DFT results

With r²SCAN+rVV10, we obtain for a single Zn atom adsorbed on Al(110) a closest Al separation at the diffusion saddle point (lowest-barrier hop) of 2.48 Å, a saddle-point height over the outermost atom of the clean surface, lowest-energy hopping path of 1.41 Å, a Bader charge at the saddle point of the lowest-barrier hop of -0.51 e and a magnitude of the adatom's Hirshfeld spin moment at the transition state of the lowest-barrier hop of 0.00 μB.